[r²SCAN] Si vacancy near the SiO2/relaxed Si0.25Ge0.75(001) interface, in the Si0.25Ge0.75, 2.4 Å away from interface 1, site bonded to 2 germanium and 2 silicon atoms (remark: one site in one model; includes a wider rearrangement of the stack; not converged with the cell's size; the same calculation in HSE06 missed its lab check): trap energy ET − EV for the -1/-2 transition, with respect to the Si0.25Ge0.75 valence band = 0.33 eV